Calculated properties

* silicon nitride wet-etch step in which aqueous HF with HCl breaks the Si-N bond of the model cluster SiH(OH)2-NHSiH3, 3 additional explicit water molecules, 1 M preassociated etchant, associative pathway: r2SCAN-D4/SMD//B3LYP-D4 (remark: this method missed its lab check; ωB97M-V's Si-N barriers are far below those from measured etch rates) Gibbs energy barrier at 25 °C (largest rise from the reactants or any minimum reached first) 24.5 kJ/mol, log10 of the Eyring rate per bond in s⁻¹ (25 °C, 1 mol/L of preassociated etchant) 8.5
* silicon nitride wet-etch step in which aqueous HF with HCl breaks the Si-N bond of the model cluster Si(NH2)(OH)2-N(SiH3)2, 3 additional explicit water molecules, 1 M preassociated etchant, associative pathway: r2SCAN-D4/SMD//B3LYP-D4 (remark: this method missed its lab check; probably overstates the barrier, as another protonated group would leave first; ωB97M-V's Si-N barriers are far below those from measured etch rates) Gibbs energy barrier at 25 °C (largest rise from the reactants or any minimum reached first) 19.3 kJ/mol, log10 of the Eyring rate per bond in s⁻¹ (25 °C, 1 mol/L of preassociated etchant) 9.4
* the aqueous oxidation of the Ge-H bond of GeH2(GeH3)-H (a cluster model of germanium) by H2O2 with HCl, 3 further explicit waters, etchant at 1 mol/L, its parts already together, one-step oxidation: ωB97M-V/SMD//B3LYP-D4 (remark: this method missed its lab check; B3LYP-D4 and ωB97M-V disagree, so the saddle may be misplaced; probably too high, as this functional overestimates saddles with a long O-O bond; ωB97M-V's barriers for Ge and SiGe are far above those from measured etch rates) Gibbs energy barrier at 25 °C (largest rise from the reactants or any minimum reached first) 129.3 kJ/mol, log10 of the Eyring rate per bond in s⁻¹ (25 °C, 1 mol/L of preassociated etchant) -9.9
* Si-Si bond cleavage in the anion Si(OH)3-SiH2BH3⁻ by HF2⁻ in aqueous solution (B-doped Si cluster model), 3 added explicit waters, c(etchant) = 1 mol/L, along the associative path: LC-ωPBE-D3(BJ)/SMD//B3LYP-D4 (remark: this method missed its lab check; continuum solvation is poor at so high a charge) Gibbs energy barrier at 25 °C (largest rise from the reactants or any minimum reached first) 147.6 kJ/mol, log10 of the Eyring rate per bond in s⁻¹ (25 °C, 1 mol/L of etchant) -13.1
* the aqueous cleavage of the Ge-Si bond of GeH3-SiH3 (a cluster model of SiGe) by acid hydrolysis with H3O⁺, 3 further explicit waters, etchant at 1 mol/L, an alternative to the lowest path found, dissociative path: PBE0-D3(BJ)/SMD//B3LYP-D4 (remark: this method missed its lab check; rough, as a constrained structure stands in for a saddle; ωB97M-V's barriers for Ge and SiGe are far above those from measured etch rates) Gibbs energy barrier at 25 °C (largest rise from the reactants or any minimum reached first) 202.4 kJ/mol
* Si–N bond-breaking reaction between H2F3⁻ and a cluster mimicking silicon nitride (Si(NH2)2(OH)-NH2) under aqueous conditions, 3 added explicit waters, c(etchant) = 1 mol/L, along the associative path: PBE0-D3(BJ)/SMD//B3LYP-D4 (remark: this method missed its lab check; ωB97M-V's Si-N barriers are far below those from measured etch rates) Gibbs energy barrier at 25 °C (largest rise from the reactants or any minimum reached first, even off the path) 27.6 kJ/mol, log10 of the Eyring rate per bond in s⁻¹ (25 °C, 1 mol/L of etchant) 8.0
* aqueous-phase H2O2 oxidation of the Si(SiH3)F2-SiH3 cluster model of Si at its Si-Si bond, stepwise oxidative pathway, 1 M etchant, 2 added explicit waters: LC-ωPBE-D3(BJ)/SMD//B3LYP-D4 (remark: this method missed its lab check) Gibbs energy barrier at 25 °C (largest rise from the reactants or any minimum reached first) 76.2 kJ/mol, log10 of the Eyring rate per bond in s⁻¹ (25 °C, 1 mol/L of etchant) -0.6
* H3PO4 attack on an AlCl2(H2O)-SbH2 cluster representing AlSb with Al–Sb bond rupture in aqueous medium, 1 M etchant, 3 more waters treated explicitly, bond from the metal to the incoming group forms first: ωB97M-V/C-PCM//B3LYP-D4 (remark: this method missed its lab check; the metal has fewer neighbors than in many solids, so may react far more easily than its film; the metal may hold too few waters; ωB97M-V's barriers on metals are below measured ones) Gibbs energy barrier at 25 °C (largest rise from the reactants or any minimum reached first) 32.1 kJ/mol, log10 of the Eyring rate per bond in s⁻¹ (25 °C, 1 mol/L of etchant) 7.2
* the aqueous cleavage of the Si-Si bond of SiHF-Si on an edge of a ten-atom cage cut from silicon and capped with H, as on a (100) face (a cluster model of silicon) by OH⁻ with N(CH3)4⁺, 3 further explicit waters, etchant at 1 mol/L, its parts already together, associative path: ωB97M-V/C-PCM//B3LYP-D4 (remark: this method missed its lab check; rough, as its top isn't a saddle) Gibbs energy barrier at 25 °C (largest rise from the reactants or any minimum reached first) 35.0 kJ/mol, log10 of the Eyring rate per bond in s⁻¹ (25 °C, 1 mol/L of preassociated etchant) 6.7
* the aqueous oxidation of the Si-Si bond of Si(OH)-Si at a corner of a ten-atom cage cut from silicon and capped with H, as on a (111) face (a cluster model of silicon) by H2SO5, 3 further explicit waters, etchant at 1 mol/L, its parts already together, multistep oxidation: r2SCAN-D4/SMD//B3LYP-D4 (remark: this method missed its lab check) Gibbs energy barrier at 25 °C (largest rise from the reactants or any minimum reached first) 72.2 kJ/mol, log10 of the Eyring rate per bond in s⁻¹ (25 °C, 1 mol/L of preassociated etchant) 0.1
* the aqueous oxidation of the Si-Si bond of Si(SiH3)(OH)2-SiH3 (a cluster model of silicon) by HO2⁻, no further explicit waters, etchant at 1 mol/L, multistep oxidation: DLPNO-CCSD(T)/CBS//B3LYP-D4 plus ωB97M-V/SMD solvation (remark: this method missed its lab check; with so few waters the barrier may be far off) Gibbs energy barrier at 25 °C (largest rise from the reactants or any minimum reached first) 30.3 kJ/mol, log10 of the Eyring rate per bond in s⁻¹ (25 °C, 1 mol/L of etchant) 7.5
* the aqueous oxidation of the Si-H bond of Si(SiH3)3-H (a cluster model of silicon) by HO2⁻, no further explicit waters, etchant at 1 mol/L, multistep oxidation: ωB97M-V/SMD//B3LYP-D4 (remark: this method missed its lab check; B3LYP-D4 and ωB97M-V disagree, so the saddle may be misplaced; probably too high, as this functional overestimates saddles with a long O-O bond; with so few waters the barrier may be far off) Gibbs energy barrier at 25 °C (largest rise from the reactants or any minimum reached first) 75.5 kJ/mol, log10 of the Eyring rate per bond in s⁻¹ (25 °C, 1 mol/L of etchant) -0.4, log10 of the second-order Eyring rate constant per bond in L mol⁻¹ s⁻¹ (25 °C, dilute limit) 1.0
* HF attack on a Si(OH)2F-OSi(OH)3 cluster representing SiO2 with Si–O bond rupture in aqueous medium, microsolvated by 4 extra waters, 1 mol/L etchant, associative route, not the most favorable path found: PBE0-D3(BJ)/SMD//B3LYP-D4 (remark: this method missed its lab check) Gibbs energy barrier at 25 °C (largest rise from the reactants or any minimum reached first) 42.2 kJ/mol
* the aqueous cleavage of the Si-O bond of Si-OH at a corner of the cage Si4O6, whose other corners bear H (a cluster model of SiO2) by HF2⁻, 3 further explicit waters, etchant at 1 mol/L, associative path: LC-ωPBE-D3(BJ)/SMD//B3LYP-D4 (remark: this method missed its lab check) Gibbs energy barrier at 25 °C (largest rise from the reactants or any minimum reached first) 37.4 kJ/mol, log10 of the Eyring rate per bond in s⁻¹ (25 °C, 1 mol/L of etchant) 6.2
* HF attack on a Si(OH)F2-OSiH3 cluster representing SiO2 with Si–O bond rupture in aqueous medium, 6 added explicit waters, c(etchant) = 1 mol/L, along the associative path: ωB97M-V/C-PCM//B3LYP-D4 (remark: this method missed its lab check) Gibbs energy barrier at 25 °C (largest rise from the reactants or any minimum reached first) 41.9 kJ/mol, log10 of the Eyring rate per bond in s⁻¹ (25 °C, 1 mol/L of etchant) 5.5
* the aqueous cleavage of the Sn-O bond of Sn(OH)3-OSn(OH)3 (a cluster model of SnO2) by H3PO4, 6 further explicit waters, etchant at 1 mol/L, a path on which the metal first binds the new group: ωB97M-V/SMD//B3LYP-D4 (remark: this method missed its lab check; the metal has fewer neighbors than in many solids, so may react far more easily than its film; the metal may hold too few waters; ωB97M-V's barriers on metals are below measured ones; forms with a further bridge, which can be much lower, were left out) Gibbs energy barrier at 25 °C (largest rise from the reactants or any minimum reached first) 64.7 kJ/mol, log10 of the Eyring rate per bond in s⁻¹ (25 °C, 1 mol/L of etchant) 1.5
* aqueous cleavage of the Si-C bond of SiH-CH2 at a corner of the cage Si4(CH2)6, whose other corners bear H (a cluster model of SiC) by water, +3 explicit H2O, pure H2O, associative: ωB97M-V/C-PCM//B3LYP-D4 (remark: this method missed its lab check) Gibbs energy barrier at 25 °C (largest rise from the reactants or any minimum reached first) 234.3 kJ/mol, log10 of the Eyring rate per bond in s⁻¹ (25 °C, in pure water) -28.3
* the aqueous cleavage of the Si-H bond of Si(SiH3)2(OH)-H (a cluster model of silicon) by HF2⁻ with NH4⁺, 3 further explicit waters, etchant at 1 mol/L, its parts already together, associative path: ωB97M-V/C-PCM//B3LYP-D4 (remark: this method missed its lab check) Gibbs energy barrier at 25 °C (largest rise from the reactants or any minimum reached first) 75.7 kJ/mol, log10 of the Eyring rate per bond in s⁻¹ (25 °C, 1 mol/L of preassociated etchant) -0.5
* HF attack on an In(OH)2(H2O)-PH2 cluster representing InP with In–P bond rupture in aqueous medium, 4 addl. explicit H2O, 1 M etchant, alt. path (not lowest found), ligand association at the metal first: ωB97M-V/SMD//B3LYP-D4 (remark: this method missed its lab check; the metal has fewer neighbors than in many solids, so may react far more easily than its film; the metal may hold too few waters; ωB97M-V's barriers on metals are below measured ones) Gibbs energy barrier at 25 °C (largest rise from the reactants or any minimum reached first) 95.9 kJ/mol
* reaction of HF2⁻ with Si(OH)3-SiH2CH3 in water breaking the Si-Si bond (cluster model of carbon-doped Si), microsolvated by 3 extra waters, 1 mol/L etchant, associative route, not the most favorable path found: LC-ωPBE-D3(BJ)/SMD//B3LYP-D4 (remark: this method missed its lab check) Gibbs energy barrier at 25 °C (largest rise from the reactants or any minimum reached first) 107.6 kJ/mol
* the aqueous cleavage of the Si-N bond of SiF3-N(SiH3)2 (a cluster model of silicon nitride) by F⁻, 1 further explicit water, etchant at 1 mol/L, associative path: ωB97M-V/C-PCM//B3LYP-D4 (remark: this method missed its lab check; with so few waters the barrier may be far off; ωB97M-V's Si-N barriers are far below those from measured etch rates) Gibbs energy barrier at 25 °C (largest rise from the reactants or any minimum reached first) 70.1 kJ/mol, log10 of the Eyring rate per bond in s⁻¹ (25 °C, 1 mol/L of etchant) 0.5
* aqueous-phase scission of the germanium–silicon bond in Ge(SiH3)(OH)2-SiH3 (a molecular model for SiGe) by the OH⁻ ion, 4 added explicit waters, c(etchant) = 1 mol/L, along the associative path: r2SCAN-D4/SMD//B3LYP-D4 (remark: this method missed its lab check; ωB97M-V's barriers for Ge and SiGe are far above those from measured etch rates) Gibbs energy barrier at 25 °C (largest rise from the reactants or any minimum reached first) 78.8 kJ/mol, log10 of the Eyring rate per bond in s⁻¹ (25 °C, 1 mol/L of etchant) -1.0
* H3PO4 attack on a Hf(OH)F2-OHf(OH)3 cluster representing HfO2 with Hf–O bond rupture in aqueous medium, 3 further explicit waters, etchant at 1 mol/L, a second alternative to the lowest path found, a path on which the metal first binds the new group: LC-ωPBE-D3(BJ)/SMD//B3LYP-D4 (remark: this method missed its lab check; rough, as a constrained structure stands in for a saddle; the metal has fewer neighbors than in many solids, so may react far more easily than its film; the metal may hold too few waters; ωB97M-V's barriers on metals are below measured ones; forms with a further bridge, which can be much lower, were left out) Gibbs energy barrier at 25 °C (largest rise from the reactants or any minimum reached first) 53.3 kJ/mol
* H2O2/HF(aq) oxidation of the Si-H bond of Si(OH)-H at the edge of an H-passivated 10-Si-atom cage cut from bulk silicon, mimicking (100) silicon, microsolvated with 3 more H2O, 1 mol/L etchant, pre-formed etchant complex, alternative route, oxidation in a single step: LC-ωPBE-D3(BJ)/SMD//B3LYP-D4 (remark: this method missed its lab check) Gibbs energy barrier at 25 °C (largest rise from the reactants or any minimum reached first) 156.4 kJ/mol